Calculated properties

formula	space group	case	method	work function φ [eV]	measured
NiSi₂ (nickel disilicide)	-	slab model of the (111) surface, thickness ≈ 9 Å, Cu substituted for the outermost Si	DFT (PBEsol)	4.36	-
GaSb (gallium antimonide)	-	slab model of the (100) surface, approximately 11 Å thick	rev-vdW-DF2	4.53	-
ordered W₀.₅Mo₀.₅Si₂(010) surface	Cmmm	film thickness 11.7 Å	DFT-LDA	4.61	-
body-centered cubic lithium(110) surface	-	film thickness 7.3 Å	BLYP	2.91	Li (bcc, Im-3m): work function 2.9 eV (polycrystal, field emission)
MnP-type platinum monogermanide(100) surface	Pnma	film thickness 8.6 Å	DFT (PBE)	4.66	-
NbSiC₂(10-10) surface	P6₃mc	film thickness 8.3 Å	DFT (PBEsol)	4.63	-
RuMo(11-20) surface	P-6m2	film thickness 5.5 Å	DFT (PBEsol)	4.44	-
fluorite-type lutetium dihydride(111) surface	Fm-3m	film thickness 14.5 Å	revPBE+D3(BJ)	2.82	-
VBiS₂Se₂	Pm	2D sheet, 1-layer-thick film	vdW-DF-C09	5.52	-
1T-FeCl2	P-3m1	sheet, 3 layers	rev-vdW-DF2	5.70	-
Ni₃Fe₂	-	slab model of the (100) surface, ~7 Å slab cut parallel to {211} of the cubic parent structure, with Pd occupying the outermost Ni sites	r2SCAN meta-GGA	4.37	-
Al₂Ni₂Co(010) surface	Imm2	film thickness 7.0 Å	DFT (PBE)	4.56	-
TiVGe2	Imm2	(100) surface, 9.5 Å film	DFT (PBEsol)	4.02	-
CoPtGeSi(110) surface	P4mm	film thickness 9.3 Å	vdW-DF-C09	4.97	-
HfZrTiN3	Imm2	(010) surface, 4.4 Å film	DFT (PBE)	1.94	-
Nb₃Sn (niobium-tin)	Pm-3m	(111) slab, film thickness 4.8 Å	DFT (PBE)	4.24	-
MoB-type tungsten monoboride(110) surface	-	film thickness 4.4 Å	vdW-DF	4.68	-
CoYC₂(010) surface	Amm2	film thickness 11.3 Å	r2SCAN meta-GGA	4.11	-
NiCo₂Si₆(100) surface	Immm	film thickness 3.8 Å	DFT (PBEsol)	4.79	-
Sn₂CGe(11-20) surface	P3m1	film thickness 5.9 Å	DFT (PBEsol)	4.11	-
TiH₂ (titanium hydride)	-	slab model of the (111) surface, thickness ≈ 10 Å, Br substituted for the outermost H	DFT (PBEsol)	3.42	-
TiTaSi2	P-6m2	(010) surface, 8.7 Å film	DFT (PBEsol)	3.62	-
NiPdSi₂(010) surface	P2₁/m	film thickness 3.4 Å	r2SCAN meta-GGA	4.66	-
FeNiB	-	(010) film, about 8 Å thick ({100} on the underlying tetragonal axes), with Pd for the outermost Fe	DFT (PBE)	4.43	-